Computed values

When C on Ge's site next to N on Ge's site in diamond-cubic Ge (space group Fd-3m) (at the measured lattice, charge -3, atom: C with 1 N at 1.24 Å and 2 Ge at 2.05 to 2.10 Å, part of the defect) is calculated with r²SCAN ΔSCF (remark: such values missed their lab check; one k-point can split like atoms by about 0.3 eV), the initial-state part of the C 1s shift (relative to C on Ge's site at charge 0) is -0.42 eV. We ran DD-PBE0 on HSE06 geometries on Si on C's site in 4H-SiC (space group P63mc) (4H polytype, charge +1, spin 1/2, on the quasi-cubic site of C, about C1 symmetry, nucleus: Si with 3 C at 1.85 to 1.87 Å and 1 Si at 2.22 Å, 2.22 Å from the atom with the most spin) and found that its net spin on the atom (in its Voronoi cell) is 0.098 electrons. We ran DD-PBE0 on HSE06 geometries on H at an interstitial site neighboring a Pd substitutional in diamond cubic elemental silicon (space group Fd-3m) (charge 0, spin 1/2, about C1 symmetry, nucleus: Pd with 1 H at 1.66 Å and 4 Si at 2.33 to 2.44 Å, part of the defect, 2.41 Å from the atom with the most spin) (remark: transition-metal guests' couplings missed their lab check; the orbital term is left out, and may be large) and found that its isotropic ¹⁰⁵Pd hyperfine coupling a is 1.57 MHz and its axial ¹⁰⁵Pd hyperfine coupling b (A∥ = a + 2b) is -20.7 MHz. We ran harmonic transition-state theory on rev-vdW-DF2 on the reaction Al(C2H5)3* + ScI3* → Al(C2H5)3I* + ScI2* on the Al/Sc-terminated Al3Sc(111) surface (remark: this method missed its lab check on barriers) and found that its log10 of the forward rate constant in s⁻¹ (200 °C, per site at unit coverages) is -1.3, its log10 of the forward rate constant in s⁻¹ (300 °C, per site at unit coverages) is 1.2, its log10 of the forward rate constant in s⁻¹ (400 °C, per site at unit coverages) is 3.0 and its log10 of the backward rate constant in s⁻¹ (300 °C, per site at unit coverages) is 10.0. When the gas-phase dissociative ionization e⁻ + GaMe2(OEt) → GaMe(OEt) + CH3⁺ + 2 e⁻ is calculated with r²SCAN-D4//ωB97X-D3(BJ) (remark: not checked against measurements), the thermochemical threshold energy at 0 K is 13.07 eV. When the reaction AsH3 → AsH2* + H* on amorphous HfO2 with 6.7 OH per nm² (1.19 nm² cell, gas at 10 Pa) is calculated with transition-state theory on r²SCAN+rVV10 (remark: this method missed its lab check on sticking probabilities; one patch of a glass that a learned potential made; the product can fall back, so it assumes a further step that takes 1 s; with estimated vibrations), the log10 of the net rate per site in s⁻¹, ignoring competing reactions (150 °C) is -29.0, the log10 of the net rate per site in s⁻¹, ignoring competing reactions (250 °C) is -25.7, the log10 of the net rate per site in s⁻¹, ignoring competing reactions (350 °C) is -23.5 and the log10 of the net rate per site in s⁻¹, ignoring competing reactions (450 °C) is -21.9. We ran ωB97X-D3(BJ) on the post-reaction complex of the ligand exchange NiCl2 + AlH3 → NiHCl + AlH2Cl in the gas phase (triplet electronic state) and found that its Al-Cl distance (bond that the reaction forms) is 2.19 Å and its Al-Cl Mayer bond order (bond that the reaction forms) is 0.88. When a Zn atom (neighbours O at 1.88, 2.02, 2.09 and 2.09 Å; H at 1.77 Å; nearest metal Ga at 2.88 Å; 1.77 Å from the defect) at interstitial H (charge 0; as H on metal; nearest metals Zn at 1.8 Å, Ga at 2.4 Å, Ga at 2.6 Å, Ga at 3.1 Å and Ga at 3.3 Å) in amorphous In-Ga-Zn oxide (In:Ga:Zn = 1:3:2) is calculated with r²SCAN (remark: a learned potential made the glass; this form is never the stable one in HSE06), the net s spin on the atom (in its PAW sphere) is -0.011 electrons, the net p spin on the atom (in its PAW sphere) is 0.012 electrons and the net d spin on the atom (in its PAW sphere) is 0.073 electrons. We ran RPBE//rev-vdW-DF2 on Al/Ir-terminated IrAl(110) with adsorbed CCHCHC (remark: the same calculation in rev-vdW-DF2 missed its lab check) and found that its formation energy (against CH4(g) and H2(g)) is 6.36 eV. We ran rev-vdW-DF2 on the reaction N2* → 2 N* on Co/Si-terminated CoSi(100) precovered with 15.4 Si per nm² (slab cell with a surface area of 1.17 nm²) (remark: not checked against measurements; the surface itself rearranges) and found that its reaction energy (each species adsorbed separately) is -2.59 eV. We ran ωB97M-V//ωB97X-D3(BJ) on the gas-phase dissociation HfCl3(OPh)⁻ → HfCl3 + OPh⁻ (remark: not checked against measurements) and found that its dissociation energy at 0 K is 3.33 eV. We ran transition-state theory with Eckart tunneling on PBE0-D3(BJ)//ωB97X-D3(BJ) on the gas-phase conversion of Zn(C2H5)2 to Zn(C2H5)(SiH3) via silylation by SiH4 with release of C2H6 (remark: not checked against measurements) and found that its log10 of the rate constant in cm³ molecule⁻¹ s⁻¹ (100 °C, high-pressure limit) is -32.7, its log10 of the rate constant in cm³ molecule⁻¹ s⁻¹ (200 °C, high-pressure limit) is -28.6, its log10 of the rate constant in cm³ molecule⁻¹ s⁻¹ (300 °C, high-pressure limit) is -25.8 and its log10 of the rate constant in cm³ molecule⁻¹ s⁻¹ (400 °C, high-pressure limit) is -23.8.